compound, symmetry, system, theory, remark, result
orthorhombic Ni1 Si1, "Pnma, #62", 0.2 at% Si above stoichiometry, RPBE + dilute-defect thermodynamics, the same calculation in r2SCAN missed its lab check on diffusion in compounds, "effective activation energy at 300 °C of diffusion by the Si vacancy, formation plus migration (along b) 3.24 eV; effective activation energy at 300 °C of diffusion by the Ni antisite-vacancy pair, formation plus migration (along b) 6.75 eV; effective activation energy at 300 °C of diffusion by the divacancy, formation plus migration (along b) 2.95 eV; effective activation energy at 300 °C of diffusion by the Ni interstitial, formation plus migration (along b) 4.13 eV; effective activation energy at 300 °C of diffusion by the Si interstitial, formation plus migration (along b) 2.54 eV"
reaction MoBr(CO)₂(g) → Mo(CO)₂(g) + Br(g), -, -, r2SCAN-D4//ωB97X-D3(BJ), not checked against measurements; a ground state's spin is unsure, bond dissociation energy at 0 K 3.75 eV
a-Al₂O₃ slab with 7.2 surface OH per nm², -, "CF3COOH adsorbed, 1.11 nm² surface unit cell, gas-phase pressure of 10 Pa", transition-state theory on rev-vdW-DF2//r2SCAN+rVV10, not checked against measurements; one patch of a glass that a learned potential made; the slab has a lower form, "log10 of the equilibrium fractional coverage by the intact molecule, ignoring reactions (250 °C) -2.3"
bare m-HfO₂(001) surface, -, "surface Hf atom (bonded to 6 O; 0.9 Å below the adsorbate-free surface's top heavy atom) beside reacted MeOH (split into CH3O (on Hf) and H (on O)), coverage = 0.95/nm2", r2SCAN ΔSCF on r2SCAN+rVV10 geometries, "its lab check passed, but had no case like this; the surface is metastable, as it has a lower form; its calibration, in a metal, may not carry over; other products may be lower; less sure for a transition metal in a compound", "core-level Hf 4f7/2 binding energy (from the vacuum level of the adsorbate-free surface, calibrated to one measured line) 22.22 eV"
reaction AlClI(g) → AlCl(g) + I(g), -, -, r2SCAN-D4//ωB97X-D3(BJ), not checked against measurements, bond dissociation energy at 0 K 1.91 eV
gaseous AlMe3(PH3), -, name: trimethyl(phosphine)aluminium, B2GP-PLYP-D3(BJ)//ωB97X-D3(BJ), not checked against measurements; the ion is at best metastable; a dipole-bound anion wouldn't show in this basis, adiabatic electron affinity -0.26 eV
neutral B atom interacting with a neutral F atom in vacuum, -, lowest-lying electronic state obtained, scalar-relativistic r2SCAN, -, highest occupied orbital energy (0.6 Å apart) -5.61 eV; highest occupied orbital energy (0.7 Å apart) -5.78 eV; highest occupied orbital energy (0.8 Å apart) -5.95 eV; highest occupied orbital energy (0.9 Å apart) -6.14 eV; highest occupied orbital energy (1 Å apart) -6.34 eV; highest occupied orbital energy (1.1 Å apart) -6.58 eV
a-SiO₂ slab with 4.1 surface OH per nm², -, "reaction [C2H3O2]* + Hf(NO3)4 → NO3* + [C2H3O2]Hf(NO3)3 at a full inhibitor layer of acetic acid (bound by AcOH + OH* → C2H3O2* + H2O; 3.4 per nm²), less one molecule per cell,, 1.45 nm² surface unit cell", ωB97M-V//r2SCAN+rVV10, not checked against measurements; one patch of a glass that a learned potential made; the slab has a lower form, transition-state energy (relative to the separated reactants) 0.50 eV; activation barrier (from the adsorbed state) 1.99 eV; reaction energy (from the separated reactants to the adsorbed products) -0.53 eV; reaction energy (from the separated reactants to the separated products) 0.14 eV